First-principles data

When Tc3As7 (Im-3m, #229) is calculated with PBEsol, Reuss's bound at 300 K, the Reuss bulk modulus at 300 K by PBEsol is 159.8 GPa. When Nd2SbTe (P4/mmm) is calculated with PBEsol, Reuss's bound at 300 K, the Reuss bulk modulus at 300 K by PBEsol is 62 GPa. When B33 nitinol (Cmcm, #63) is calculated with PBEsol, Reuss's bound at 300 K, the Reuss bulk modulus at 300 K by PBEsol is 156 GPa. Experimentally, TiNi (B2, Pm-3m) has a bulk modulus of 140 GPa. We ran PBEsol, Reuss's bound at 300 K on magnesium scandium sulfide thiospinel and found that its Reuss bulk modulus at 300 K by PBEsol is 72.6 GPa. We ran PBEsol, Reuss's bound at 300 K on Th2Pd3Ge4 (Amm2) and found that its Reuss bulk modulus at 300 K by PBEsol is 128.5 GPa. We ran PBEsol, Reuss's bound at 300 K on Sc2Ni2Sn (P4/mbm, #127) and found that its Reuss bulk modulus at 300 K by PBEsol is 108.1 GPa. When DyRh2Sn (I4/mmm, #139) is calculated with PBEsol, Reuss's bound at 300 K, the Reuss bulk modulus at 300 K by PBEsol is 149.2 GPa. When SrZr3N4 (R-3m, #166) is calculated with PBEsol, Reuss's bound at 300 K, the Reuss bulk modulus at 300 K by PBEsol is 200 GPa. We ran PBEsol, Reuss's bound at 300 K on NaCdSb (F-43m, #216) and found that its Reuss bulk modulus at 300 K by PBEsol is 33 GPa. When Ni3Ga4Si3 (Im-3m, #229) is calculated with PBEsol, Reuss's bound at 300 K, the Reuss bulk modulus at 300 K by PBEsol is 121.1 GPa. We ran PBEsol, Reuss's bound at 300 K on NdIrSi3 (I4mm) and found that its Reuss bulk modulus at 300 K by PBEsol is 133 GPa. When NaBiTe2 (R-3m, #166) is calculated with PBEsol, Reuss's bound at 300 K, the Reuss bulk modulus at 300 K by PBEsol is 26.5 GPa. We ran PBEsol, Reuss's bound at 300 K on TbNi2Ge2 (I4/mmm) and found that its Reuss bulk modulus at 300 K by PBEsol is 126.5 GPa. We ran PBEsol, Reuss's bound at 300 K on ScCoC2 (Amm2) and found that its Reuss bulk modulus at 300 K by PBEsol is 169.2 GPa. When AlB2-type zirconium diboride is calculated with PBEsol, Reuss's bound at 300 K, the Reuss bulk modulus at 300 K by PBEsol is 242 GPa. Measurements on it find a bulk modulus of 218 GPa. When Zr2BN (R-3m, #166) is calculated with PBEsol, Reuss's bound at 300 K, the Reuss bulk modulus at 300 K by PBEsol is 202 GPa. We ran PBEsol, Reuss's bound at 300 K on Li2BiSe2Br (R3m, #160) and found that its Reuss bulk modulus at 300 K by PBEsol is 27.9 GPa. When CaScTcH6 (F-43m, #216) is calculated with PBEsol, Reuss's bound at 300 K, the Reuss bulk modulus at 300 K by PBEsol is 73 GPa. We ran PBEsol, Reuss's bound at 300 K on AgZnAl (Ama2) and found that its Reuss bulk modulus at 300 K by PBEsol is 89 GPa. When Sr2Pd2Pt2P3 (I-4m2, #119) is calculated with PBEsol, Reuss's bound at 300 K, the Reuss bulk modulus at 300 K by PBEsol is 118 GPa. We ran PBEsol, Reuss's bound at 300 K on MoBeB (I4_1md, #109) and found that its Reuss bulk modulus at 300 K by PBEsol is 252 GPa. When zinc-blende aluminum phosphide (F-43m, #216) is calculated with PBEsol, Reuss's bound at 300 K, the Reuss bulk modulus at 300 K by PBEsol is 85 GPa. Measurements on it find a bulk modulus of 95 GPa. We ran PBEsol, Reuss's bound at 300 K on Li4PdCd3 (I4/mmm, #139) and found that its Reuss bulk modulus at 300 K by PBEsol is 38.5 GPa. We ran PBEsol, Reuss's bound at 300 K on NbP4 (C2/c) and found that its Reuss bulk modulus at 300 K by PBEsol is 123 GPa. We ran PBEsol, Reuss's bound at 300 K on HfGeTe (P4/nmm, #129) and found that its Reuss bulk modulus at 300 K by PBEsol is 99.6 GPa. We ran PBEsol, Reuss's bound at 300 K on TbNi2P2 (I4/mmm, #139) and found that its Reuss bulk modulus at 300 K by PBEsol is 155.4 GPa. We ran PBEsol, Reuss's bound at 300 K on LaB2C4 (Cmmm, #65) and found that its Reuss bulk modulus at 300 K by PBEsol is 124 GPa. We ran PBEsol, Reuss's bound at 300 K on Gd3B2N3 (Cmmm, #65) and found that its Reuss bulk modulus at 300 K by PBEsol is 161.3 GPa. When KLaO2 (Fd-3m, #227) is calculated with PBEsol, Reuss's bound at 300 K, the Reuss bulk modulus at 300 K by PBEsol is 75.1 GPa. We ran PBEsol, Reuss's bound at 300 K on Th5Sb4 (P6_3/mcm, #193) and found that its Reuss bulk modulus at 300 K by PBEsol is 87.1 GPa. We ran PBEsol, Reuss's bound at 300 K on Lu2SnC (P63/mmc) and found that its Reuss bulk modulus at 300 K by PBEsol is 88.2 GPa. When Dy2Tl5In (P4/mmm) is calculated with PBEsol, Reuss's bound at 300 K, the Reuss bulk modulus at 300 K by PBEsol is 53.9 GPa.